- AuTi$_2$ [I4/mmm, tetragonal], neutral H interstitial, supercell size: 27 atoms: rMS-RPBEl D(E) averaged from about 0.4 eV below to about 0.4 eV above E$_F$ 0.751 states/eV per atom
- Y2CoSi2 [C2/m], (010) surface, 6.1 Å film: PBEsol net spin moment 0.0 μB per atom